Computed values

At the TASK level, O_i point defect near the interface of a-Al$_2$O$_3$ on a-In$_3$GaZn$_2$O$_8$ (charge-dependent bonding (0: 1 Al + 1 O, -2: 3 Al), 5.6 Å within a-Al$_2$O$_3$ from interface 1) (remark: one site in one model; the same calculation in HSE06 missed its lab check) shows a transition level above valence band of amorphous In3GaZn2O8 (0/-2) of 0.88 eV.
According to LAK on r2SCAN geometries, an O atom (bonded to 3 Ga; 3.77 Å from the defect) at interstitial H (charge -1; as a hydroxyl; nearest metals Ga at 2.5 Å, Ga at 2.8 Å, Ga at 2.8 Å, Ga at 2.8 Å and Zn at 3.2 Å) in non-crystalline Ga-Zn oxide of metal composition Ga:Zn = 5:1 (remark: such values missed their lab check; a learned potential made the glass; metals trap two of the electrons) has a quadrupole coupling C_Q of ¹⁷O of 4.98 MHz.
At the r2SCAN+rVV10 level, the etch step (*N)2(*NH)SiF + HF(g) + H2O(g) → (*N)(*NH)SiF2 + *NH + H2O(g) (HF breaking the Si-N back bond (to *N), with H2O as the proton's relay) on amorphous Si$_3$N$_4$ surface with 4.3 F/nm² and 4.3 NH/nm² (central Si with r(Si–F) = 1.59 Å and r(Si–N) = 1.69, 1.80, 1.84 Å before reaction, scissile bond 1.80 Å, A$_{cell}$ = 1.16 nm²) (remark: one patch of a glass that a learned potential made; one site of one small amorphous model; the surface is metastable, as it has a lower form) shows a Hirshfeld charge of the reacting Si atom (at the transition state) of 0.54 e, a Hirshfeld charge of the reacting F atom (at the transition state) of -0.20 e and a Hirshfeld charge of the reacting O atom (at the transition state) of -0.10 e.
At the HSE06 on r2SCAN geometries level, an O atom (bonded to 1 In, 1 Ga and 2 Zn; 3.49 Å from the defect) at an O vacancy (charge 0; the missing O was bonded to 2 Ga; nearest metals Ga at 1.7 Å, Ga at 1.7 Å, Zn at 2.7 Å, Ga at 2.9 Å and Zn at 3.1 Å) in a-In–Ga–Zn–O with cation ratio In:Ga:Zn = 1:4:1 (remark: such values missed their lab check; a learned potential made the glass) shows a quadrupole coupling C_Q of ¹⁷O of -2.16 MHz.
According to r2SCAN, the phosphorus–phosphorus complex (P$_{Si}$–P$_{Si}$) in tetragonal hafnium orthosilicate (HfSiO$_4$) [#141] (charge 0, C1 symmetry, atom: the defect's P with the shorter distance to its nearest O, with 4 O as neighbours) (remark: the structure may be metastable in r2SCAN) has an on-site force constant (stiffest axis, with all other atoms held) of 75.3 eV/Å², an on-site force constant (middle axis, with all other atoms held) of 57.2 eV/Å² and an on-site force constant (softest axis, with all other atoms held) of 55.9 eV/Å².
According to r2SCAN with semicore states, an In atom (bonded to 6 O at 2.13 to 2.27 Å) in amorphous form of In$_2$O$_3$ (pristine, quenched model 5) (remark: such values missed their lab check, which had only other elements; a learned potential made the glass) has a quadrupole coupling C_Q of ¹¹⁵In of 165 MHz.
According to HSE06 on r2SCAN geometries, an O atom (bonded to 1 In and 2 Zn; 2.77 Å from the defect) at interstitial H (charge -1; as a hydroxyl; nearest metals In at 2.4 Å, In at 2.5 Å, Zn at 2.6 Å, Zn at 2.8 Å and In at 3.0 Å) in amorphous In-Zn oxide (In:Zn = 1:3) (remark: such values missed their lab check; a learned potential made the glass; it may ionize in a larger cell; metals trap two of the electrons, and in HSE06 such forms are almost never as stable as charge +1) has a quadrupole coupling C_Q of ¹⁷O of -2.76 MHz.
At the HSE06 on r2SCAN+rVV10 geometries level, Ga-doped polar orthorhombic ZrO$_2$ (Pca2₁) with Ga on 6.25% of cation sites and charge-compensating vacancies on 1.56% of O sites ((111) film with ε$_{xx}$ = ε$_{yy}$ = +2% in the film plane, one Zr$_{30}$Ga$_2$O$_{63}$ SQS supercell, homogeneous reversal via space group Pbcm, O atoms traversing the cation planes) (remark: not checked against measurements) shows a switching barrier of 178.2 meV per formula unit.
According to HSE06 ΔSCF on r2SCAN geometries, an O atom (neighbours Zn at 1.94 Å (which has 5 O), Zn at 1.97 Å (4 O), Zn at 1.97 Å (5 O), Zn at 2.02 Å (4 O); 2.39 Å from the defect) at interstitial H (charge -1; as H on metal; nearest metals Zn at 1.7 Å, Zn at 1.7 Å, Zn at 2.6 Å, Zn at 2.7 Å and Zn at 2.9 Å) in non-crystalline In-Zn oxide of metal composition In:Zn = 1:2 (remark: not checked against measurements; a learned potential made the glass; usually not the lowest form at this charge; includes a lasting rearrangement of the glass; without the cell's charged background, about 0.2 eV higher per unit of positive charge) has a core-level O 1s binding-energy shift (relative to its element's mean in the defect-free film) of -0.57 eV.
According to r2SCAN on HSE06 geometries, the manganese–lithium complex (Mn$_{Ga}$–Li$_{i}$) in alpha-gallium(III) nitride (charge +1, spin 2, about C1 symmetry, nucleus: Mn with 4 N at 1.91 to 2.13 Å and 1 Li at 2.35 Å, part of the defect and with the most spin) has a net spin on the atom (in its Voronoi cell) of 3.703 electrons.
According to LAK on r2SCAN geometries, an O atom (bonded to 1 In and 2 Ga; 1.79 Å from the defect) at interstitial H (charge +1; as a hydroxyl; nearest metals In at 2.4 Å, In at 2.4 Å, In at 2.7 Å, Ga at 2.7 Å and Ga at 2.9 Å) in non-crystalline In-Ga oxide of metal composition In:Ga = 2:1 (remark: such values missed their lab check; a learned potential made the glass) has a quadrupole coupling C_Q of ¹⁷O of 3.73 MHz.
According to DD-r2SCAN, Hf on Al's site next to a vacancy of O in alpha-Al2O3 [R-3c] (in its lowest form at each charge) (remark: the spin is unsure; the supercell may bias an open shell's anisotropy; not checked against measurements) has a slope of the formation energy with tensile biaxial strain in the (001) plane (charge -1, Fermi level at the valence band top) of -360 meV/%, a slope of the formation energy with tensile strain under uniaxial stress along [100] (charge -1, Fermi level at the valence band top, minimum over orientations) of -169 meV/% and a slope of the formation energy with tensile strain under uniaxial stress along [100] (charge -1, Fermi level at the valence band top, maximum over orientations) of -71 meV/%.
At the r2SCAN+rVV10 level, α-PbO2-type TiO2 with 1 La for Ti and 1 V for Ti in 16 formula units (lowest arrangement found, stress-free) (remark: this method missed its lab check; the rutile cell is partly reconstructed; the rutile cell can't hold a distortion that may lower it; the α-PbO2-type cell is partly reconstructed; these methods wrongly put other TiO2 phases below rutile; the α-PbO2-type cell's phonons weren't tested) shows an energy relative to the rutile phase of -52.9 meV per formula unit.
At the ωB97X-D3(BJ) level, the homogeneous gas-phase protolytic reaction between Pt(CH$_3$O)(CH$_3$)(CO)$_2$ and CH$_3$OH producing Pt(CH$_3$O)$_2$(CO)$_2$ and CH$_4$ shows a Pt-C distance (reacting bond in the first reactant) of 2.06 Å, a Pt-C Mayer bond order (reacting bond in the first reactant) of 0.91, a Hirshfeld charge on the Pt in the first reactant of 0.33 e, a H-O distance (reacting bond in the second reactant) of 0.96 Å and a H-O Mayer bond order (reacting bond in the second reactant) of 0.98.
According to ωB97M-V//ωB97X-D3(BJ), gaseous ScCl2(OSiMe3) (name: dichloro(trimethylsiloxo)scandium) has a change in the cation's energy on relaxing from the neutral's geometry of -0.99 eV and a change in the anion's energy on relaxing from the neutral's geometry of -0.34 eV.
At the r2SCAN level, an O atom (bonded to 4 In; 3.87 Å from the defect) at interstitial H (charge +1; as a hydroxyl; nearest metals Zn at 2.4 Å, In at 2.6 Å, In at 2.7 Å, In at 3.0 Å and In at 3.1 Å) in non-crystalline In-Zn oxide of metal composition In:Zn = 5:1 (remark: such values missed their lab check; a learned potential made the glass) shows a quadrupole coupling C_Q of ¹⁷O of 2.94 MHz and a field-gradient asymmetry η of 0.29.
According to finite-field PBEsol, those unreacted O-H bonds that were held in place (2 per cell) around the step O-SiMe3* + Si2Cl6 → O-Si(SiCl3)Cl2* + SiMe3Cl (earlier: SiMe3(NMe2) binds at O-H and loses NMe2 as HNMe2; SiCl3 = trichlorosilyl) on SiO$_2$(101) (α-cristobalite, 4.9 single silanols/nm²) (lateral cell size 1.6 nm²) (remark: not checked against measurements; the product may have lower forms; each bond is taken as a local mode) has a summed infrared intensity of their stretches (after the step, field normal to the surface) of 18 km/mol.
According to r2SCAN on HSE06 geometries, Ti on Ga's site next to Zn on Ga's site in β-Ga2O3 [C2/m] (charge +1, spin 1/2, on the Ga site with 4 O at a mean 1.84 Å and the Ga site with 6 O at a mean 2.00 Å, about C1 symmetry, nucleus: Zn with 4 O at 1.90 to 1.99 Å, part of the defect, 1.99 Å from the atom with the most spin) (remark: the isotropic part lacks core polarization) has an isotropic ⁶⁷Zn hyperfine coupling a of -10.9 MHz and an axial ⁶⁷Zn hyperfine coupling b (A∥ = a + 2b) of -1.76 MHz.
According to LAK on r2SCAN geometries, an O atom (neighbours Ga at 1.87 Å (which has 4 O), In at 2.09 Å (4 O), In at 2.14 Å (5 O); 2.57 Å from the defect) at an O vacancy with one H 3.3 Å away (charge 0; as H on metal; the missing O was bonded to 2 In, 1 Ga and 1 Zn; the metals nearest to the vacant site are In at 1.9 Å, In at 2.0 Å, In at 2.6 Å, In at 2.8 Å and Ga at 3.4 Å) in amorphous In-Ga-Zn oxide (In:Ga:Zn = 2:3:1) (remark: not checked against measurements; a learned potential made the glass; this form is never the stable one in HSE06) has an isotropic ¹⁷O hyperfine coupling of -64.1 MHz, a principal ¹⁷O hyperfine value (smallest in size) of -50.5 MHz, a principal ¹⁷O hyperfine value (middle in size) of -50.9 MHz and a principal ¹⁷O hyperfine value (largest in size) of -90.9 MHz.
At the DD-PBE0 on HSE06 geometries level, an interstitial rhodium atom in 4H-carborundum (4H polytype, charge 0, spin 1/2, about C1 symmetry, nucleus: C with 4 Si at 1.86 to 1.89 Å, 2.74 Å from the atom with the most spin) shows an isotropic ¹³C hyperfine coupling a of 16.1 MHz, an axial ¹³C hyperfine coupling b (A∥ = a + 2b) of 2.65 MHz and a net spin on the atom (in its Voronoi cell) of 0.024 electrons.
At the r2SCAN level, an In atom (bonded to 5 O; 3.93 Å from the defect) at interstitial H (charge -1; as H on metal; nearest metals In at 1.8 Å, Zn at 2.6 Å, In at 3.1 Å, Zn at 3.1 Å and Zn at 3.1 Å) in amorphous In-Zn oxide (In:Zn = 1:1) (remark: not checked against measurements; a learned potential made the glass; usually not the lowest form at this charge; without the cell's charged background, about 0.2 eV higher per unit of positive charge; with the core hole its sign may differ) shows an initial-state In 1s binding-energy shift (relative to its element's mean in the defect-free film) of -0.29 eV and an initial-state In 1s binding-energy shift (relative to the same atom without the defect) of -0.10 eV.
According to RPBE on r2SCAN geometries, Si migration by the vacancy mechanism in NbB2 [P6/mmm] (on Nb's site, paired with a vacancy of Nb) (remark: not checked against measurements; a structure wasn't relaxed in its final electronic state; an upper bound; activation energies built on it missed their lab check) has a migration barrier (within the (001) plane) of 3.89 eV, a upper bound on the migration barrier (in all three dimensions) of 6.44 eV and a top of the highest hop in which the guest moves (above the lowest guest-vacancy pair) of 0.31 eV.
At the HSE06 level, Ni_ad on free-standing 1L 2H-WS$_2$ at ε$_{biax}$ = −2% (remark: such values missed their lab check) shows a transition level above valence band (+1/0) of 0.79 eV, a transition level below conduction band (+1/0) of 1.76 eV, a transition level relative to the vacuum level (+1/0) of -5.24 eV, a transition level above valence band (0/-1) of 2.80 eV, a transition level below conduction band (0/-1) of -0.25 eV and a transition level relative to the vacuum level (0/-1) of -3.24 eV.
At the r2SCAN level, a Zn atom (bonded to 4 O and 1 H; to 4 O without the defect; 1.97 Å from the defect) at an O vacancy with one H 2.2 Å away (charge -1; as H on metal; the missing O was bonded to 1 Ga and 2 Zn; the metals nearest to the vacant site are In at 1.6 Å, In at 1.8 Å, Ga at 2.5 Å, Zn at 2.6 Å and Zn at 3.2 Å) in amorphous In-Ga-Zn oxide (In:Ga:Zn = 2:1:3) (remark: such values missed their lab check; a learned potential made the glass; the structure isn't a minimum in HSE06; metals trap two of the electrons, and in HSE06 such forms are almost never as stable as charge +1; includes a lasting rearrangement of the glass) shows a quadrupole coupling C_Q of ⁶⁷Zn of 14.1 MHz and a field-gradient asymmetry η of 0.12.